Formula	System	Method	Remark	Initial-state oxygen 1s core-electron binding energy minus its mean value in the film without defects [eV]	Initial-state O 1s core-level shift (CLS) from the same atom's binding energy in the pristine structure [eV]
amorphous InGaZnO₄ with a low mass density of 5.53 g cm⁻³	O atom (bonded to 2 In and 2 Zn; 3.65 Å from the defect) at an O vacancy holding two H (charge 0; as two H on metals; the missing O was bonded to 3 In and 1 Ga; nearest metals Ga at 1.9 Å, In at 2.3 Å, In at 2.4 Å, In at 2.8 Å and In at 3.6 Å)	DFT (r2SCAN)	not checked against measurements; a learned potential made the glass; includes a lasting rearrangement of the glass; with the core hole its sign may differ	-0.38	-0.27